Within HSE06, the Ag3Cu4(010) surface in Cm (d_slab = 4.1 Å) is found to have a D(E) averaged from about 0.2 eV below to about 0.2 eV above E_F of 0.257 states/eV per atom.

The (10-10) surface of YPd2Si in P63/mmc (11.0 Å film) was studied in r2SCAN (remark: doubtful), where its D(E) averaged from about 0.2 eV below to about 0.2 eV above E_F equals 0.526 states/eV per atom.

Within HSE06, Ru4Rh5 in I4/mmm is found to have a D(E) averaged from about 0.2 eV below to about 0.2 eV above E_F of 0.714 states/eV per atom.

A (10-10)-oriented slab of Ba2LaAg6 (~7 Å thick ({11-20} of the parent hexagonal lattice)) was studied in HSE06 (remark: doubtful), where its D(E) averaged from about 0.2 eV below to about 0.2 eV above E_F equals 0.592 states/eV per atom.

Within HSE06, the Ru5Rh(10-10) surface in R32 (d_slab = 4.0 Å) is found to have a D(E) averaged from about 0.2 eV below to about 0.2 eV above E_F of 0.849 states/eV per atom.

Within r2SCAN+SOC, TiPd2 in I4/mmm is found to have a D(E) averaged from about 0.2 eV below to about 0.2 eV above E_F of 0.628 states/eV per atom and a ⟨v_F⟩ of 3.428 10⁵ m/s.

Within PBEsol, the (10-10) surface of Sc6RuGa2 in P-62m (6.6 Å film) is found to have a D(E) averaged from about 0.2 eV below to about 0.2 eV above E_F of 1.553 states/eV per atom.

The (10-10) surface of TaRu5 in P-62m (12.3 Å film) was studied in PBEsol, where its D(E) averaged from about 0.2 eV below to about 0.2 eV above E_F equals 1.125 states/eV per atom.

the Fe8Pt(100) surface in I4/mmm (d_slab = 17.1 Å) was studied in PBEsol, where its D(E) averaged from about 0.2 eV below to about 0.2 eV above E_F equals 1.011 states/eV per atom, its spin polarization near E_F equals -13.81 % and its largest on-site spin moment equals 2.956 μ_B.

HfZr3Nb in P-1 was studied in optB88-vdW, where its D(E) averaged from about 0.2 eV below to about 0.2 eV above E_F equals 1.279 states/eV per atom.

Within r2SCAN, V2ZnN in R-3m is found to have a D(E) averaged from about 0.2 eV below to about 0.2 eV above E_F of 0.585 states/eV per atom and a ⟨v_F⟩ of 3.260 10⁵ m/s.

Within r2SCAN, the Fe2Co2Al7(010) surface in C2/m (d_slab = 3.7 Å) is found to have a D(E) averaged from about 0.2 eV below to about 0.2 eV above E_F of 0.542 states/eV per atom, a spin polarization near E_F of 4.31 % and a largest on-site spin moment of 2.438 μ_B.

the SrIn5(10-10) surface in P6/mmm (d_slab = 17.9 Å) was studied in PBEsol, where its D(E) averaged from about 0.2 eV below to about 0.2 eV above E_F equals 0.564 states/eV per atom.

Within MS0, a two-dimensional crystal of Mo2ReS4Se2 in Cm (2 layers thick) is found to have a D(E) averaged from about 0.2 eV below to about 0.2 eV above E_F of 0.543 states/eV per atom.

Within r2SCAN, the MnFe3Co3(11-20) surface in R3m (d_slab = 4.9 Å) is found to have a D(E) averaged from about 0.2 eV below to about 0.2 eV above E_F of 0.704 states/eV per atom, a spin polarization near E_F of -58.19 % and a largest on-site spin moment of 4.172 μ_B.

the CoTiRhSe4(010) surface in Cm (d_slab = 8.7 Å) was studied in PBEsol, where its D(E) averaged from about 0.2 eV below to about 0.2 eV above E_F equals 0.625 states/eV per atom, its spin polarization near E_F equals 1.48 % and its largest on-site spin moment equals 0.559 μ_B.